| Compound | Symmetry | System | Functional | Remark | Result |
|---|---|---|---|---|---|
| ordered GeS0.5Se0.5 | P21/c | atomically thin sheet, 1 layer | HSE12 | - | electron affinity χ 3.05 eV |
| ordered Cd0.2Zn0.8S0.6Te0.4 | Imm2 | (010) surface plane, 8.1 Å film | HSE06 | - | E_vac − E_VBM 5.37 eV |
| HgTe | P3221 | iron dopant on a mercury site, 1 in 12 | LDA | - | total spin magnetic moment of the cell 4.001 μ_B; maximum local spin moment 3.122 μ_B |
| Ca3CuN2O | P4/mmm | - | MACE-MPA-0 (machine-learned potential) | - | Hill shear modulus 37.93 GPa; Young's modulus (Voigt–Reuss–Hill average) 98.70 GPa; elastic constant C11 145.6 GPa; elastic constant C12 56.60 GPa; elastic constant C13 31.59 GPa; elastic constant C33 217.0 GPa |
| Nb3Au | Pm-3n | Zr substituting for Au, 25% Zr | revTPSS | - | N(E) within ~0.4 eV of E_F 1.077 states/eV per atom |
| Rh2Mg2Sr | P4/mbm | (100) surface plane, 11.6 Å film | HISS | doubtful: it includes the strain energy of another functional's geometry | surface energy 1.35 J m-2 |
| ordered Hf1.5Zr0.5CrMn3 | R3m | - | PBEsol | - | N(E) within ~0.4 eV of E_F 1.030 states/eV per atom; spin polarization P close to the Fermi level 20.06 %; maximum local spin moment 0.893 μ_B; Zr2CrMn3–Hf2CrMn3 mixing energy (R-3m endmembers as reference) 0.530 meV atom⁻¹ |
| NbTa2TiC4 | P4/mmm | neutral niobium on the titanium site, 32-atom cell, from the pure elements | r2SCAN | - | formation energy 0.96 eV |
| PtNbS3Te | Pm | - | HSE06+D3(BJ) | - | N(E) within ~0.4 eV of E_F 0.248 states/eV per atom |
| SnIn3Sc12 | P4/mmm | lead dopant on an indium site (site 1 of 2), 1 in 6 | PBEsol | doubtful: the average over energy may be far from the value at the Fermi level itself, and can even change the other way | N(E) within ~0.4 eV of E_F 1.491 states/eV per atom |
| Al2VO5 | Cmcm | (001) surface, 14.3 Å film | PBEsol+DMFT | - | computed VBM–CBM gap 0.63 eV |
| Pt5MgAs | P4/mmm | cadmium dopant on a magnesium site, 1 in 4 | rSCAN | doubtful: it includes the strain energy of another functional's geometry | energy of substitution 1.74 eV |
| CsRbAg2HfSe4 | P2 | - | r2SCAN | - | computed largest energy gap near the Fermi level 2.152 eV; computed highest occupied to lowest unoccupied eigenvalue gap 2.152 eV |
| MoW2Ta | Imm2 | (010) surface plane, 6.7 Å film | r2SCAN+SOC | - | vacuum work function 4.83 eV |
| Pt2MnSe6 | C2/m | atomically thin sheet, 2 layers | PBEsol+DMFT | - | largest local d moment surviving at long times in the paramagnet 3.406 μ_B; instantaneous d-shell moment (maximum over sites) 3.612 μ_B |
| Cu3Au5 | P4/mmm | silver dopant on a copper site (site 1 of 2), 16.7% Ag | r2SCAN+SOC | - | N(E) within ~0.4 eV of E_F 0.284 states/eV per atom |